| Crystal | Case | Method | Remark | Core-level W 4f7/2 binding energy (from the Fermi level, calibrated to one measured line) [eV] | Core-level W 4f7/2 binding-energy shift (relative to the substrate's own line) [eV] | Initial-state part of the W 4f7/2 shift (relative to the substrate's own line) [eV] | Final-state (screening) part of the W 4f7/2 shift (relative to the substrate's own line) [eV] |
|---|---|---|---|---|---|---|---|
| W(110), with half a layer of O in threefold hollows (2×1) | surface W atom (bonded to H, 2 O and 10 W; 1.1 Å below the adsorbate-free surface's top heavy atom) beside the adsorbed product of the step N2H4 → NHNH2* + H* (N2H4 dissociates at a bond to H), coverage 0.88 per nm² | r2SCAN ΔSCF on r2SCAN+rVV10 geometries | its lab check passed, but had no case like this; the product may have lower forms | 31.81 | 0.42 | 0.49 | -0.07 |